formula & case & theory & remark & elevation gain of the departing fragment at 192.31 fs [Å] & elevation gain of the departing fragment at 291.3 fs [Å] & elevation gain of the departing fragment at 354.3 fs [Å] & elevation gain of the departing fragment at 405.3 fs [Å] & elevation gain of the departing fragment at 483.82 fs [Å] & elevation gain of the departing fragment at 549.82 fs [Å] \\
\hline
chlorine-modified reconstructed m-HfO2(001), with O replaced by 2 Cl (2.8 per 100 Å²) & recoil ejection of Hf from the surface, kick along the outward normal to the Hf atom, which has 4 Hf-O and 2 Hf-Cl bonds to the surface and lies 3.39 Å below the highest atom, 1.06 nm² cell at 0 K, one trajectory after a recoil of 15.22 eV, the departing fragment being the kicked atoms with any ligands that hung on them, less any that have broken away & r2SCAN molecular dynamics & may be off, as the trajectory didn't conserve energy well & 3.51 & 4.02 & 4.51 & 5.00 & 5.51 & 6.01 \\